Within GW (G₀W₀@r²SCAN), B8P6SbAs [Amm2, #38] is found to have a calculated energy band gap of 1.8 eV. Within PBEsol, the (010) SnSrS2 surface [P21/m, #11] (6.2 Å film) is found to have a surface energy per unit area of 0.7 J m-2. Re substituting for Sc in thortveitite (Sc2Si2O7) [C2/m] (1 in 8) was studied in LDA, where its calculated maximum gap around the Fermi energy equals 2.705 eV and its calculated HOMO-LUMO gap equals 0.239 eV. Within v2-sregTM, Ta2MoPt5 [Cmmm] is found to have a D(E) averaged from about 0.4 eV below to about 0.4 eV above E_F of 0.580 states/eV per atom. Within HSE06, Cd_In (site 7 of 8) in In8P4As3Sb [Cm, #8] (1 in 16) (remark: doubtful: it includes the strain energy of another functional's geometry) is found to have a substitution energy E_sub of 0.8 eV. Within LDA, Cl substituting for O (next to 1 Bi) in La6BiO12 [R-3] (1 in 24) (remark: doubtful: it includes the strain energy of another functional's geometry) is found to have a substitution energy E_sub of 0.0 eV. Within HSE06, a neutral Rh vacancy in RhNi3Ge4 [Pm] (32-atom cell, from the pure elements) (remark: doubtful: it includes the strain energy of another functional's geometry) is found to have a formation energy of 2.3 eV. Within PBEsol, VHf2NbC4 [C2/m] is found to have a minimum nearest-neighbour distance of 2.160 Å. HgYb [Pm-3m, #221] was studied in r2SCAN (remark: doubtful: the average over energy may be far from the value at the Fermi level itself, and can even change the other way), where its D(E) averaged from about 0.4 eV below to about 0.4 eV above E_F equals 4.947 states/eV per atom. Within SOGGA11, Hg_In in InNb3 [P4/mmm, #123] (1 in 8) is found to have a D(E) averaged from about 0.4 eV below to about 0.4 eV above E_F of 0.648 states/eV per atom. the (110) Ca3Sr2Ba surface [P4/mmm, #123] (13.0 Å film) was studied in r²SCAN+SOC (remark: doubtful), where its D(E) averaged from about 0.2 eV below to about 0.2 eV above E_F equals 1.325 states/eV per atom. Within r2SCAN, Sc2GeSe4 [I41/amd] is found to have a lattice parameter along the a axis of 7.992 Å and a c-axis lattice parameter of 11.31 Å.